Computed values

| Compound | Space group | Case | Theory | Remark | Result |
|---|---|---|---|---|---|
| Sr2GeO4 | No. 14 | iron atom occupying a germanium lattice site (Fe(Ge)), 1 of 4 replaced | rSCAN | - | net μ_spin per cell 4 μ_B; largest on-site spin moment 3.094 μ_B |
| AgRhF4 | No. 14 | neutral rhodium-site vacancy (V(Rh)), 24-atom supercell | DFT-r2SCAN | doubtful | net μ_spin per cell 2.997 μ_B |
| ordered MoSe1.5Te0.5 | No. 187 | chlorine atom occupying a tellurium lattice site (Cl(Te)), 1 of 6 replaced | DD-r2SCANH | doubtful | net μ_spin per cell 1 μ_B |
| Al2SiO5 | No. 58 | cadmium atom occupying an aluminum lattice site (Cd(Al)) (5-fold site), 1 of 8 replaced | DFT-r2SCAN | - | net μ_spin per cell 1 μ_B; largest on-site spin moment 0.189 μ_B |